Calculated properties

1. Cd2ZnF6 (space group Immm), at 3 GPa: DFT-PBEsol effective mass of electrons 0.37 mₑ
2. beta-NaFeO2-type lithium indium diselenide: WC effective mass of electrons 0.21 mₑ